SevenNet-l3i5 (machine-learned potential) predicts that Nb5Ru (#123) has a lowest ω_opt(Γ) (< 0 if imaginary) of 55.20 cm-1.
DFT-PBEsol predicts that YCdCu (I4mm) (on the lattice of YAgCu) has an ab-plane ρ × λ of 13.10 10⁻¹⁶ Ω m² and a ρ0λ along c of 20.78 10⁻¹⁶ Ω m².
DFT-HSE06 gives Sc2TiC2 (#15) (lattice parameters set to Sc2VC2 values) an electronic DOS in a window of about ±0.2 eV centered on the Fermi energy of 0.210 states/eV per atom.
r2SCAN+D3(BJ)-ATM gives MgAg2SnS4 (#111) a heat of formation of -0.70 eV atom⁻¹.
rVV10 gives La2IrNi (#160) an atomic volume of 28.2 Å³/atom.
DFT-PBEsol predicts that Mg4SSe2Te (#115) has an isotropically averaged refractive index n(λ → ∞) of 2.218 and a birefringence (ne − no) of 0.002.
DFT-PBEsol predicts that LaTeF (#194) (remark: doubtful) has an average electronic part of the relative permittivity of 8.688, a Tr(κL)/3 at 300 K of 5.204 W m⁻¹ K⁻¹, a lattice thermal conductivity perpendicular to the c axis at 300 K of 4.716 W m⁻¹ K⁻¹, a κL,c(300 K) of 6.179 W m⁻¹ K⁻¹, an average lattice thermal conductivity of the isotopically pure crystal at 300 K of 5.336 W m⁻¹ K⁻¹ and an isotropically averaged refractive index n(λ → ∞) of 2.948.
DFT-r2SCAN gives Co3AlNi2 (#156) (remark: without LO-TO splitting) a highest Γ-point phonon frequency of 362 cm-1.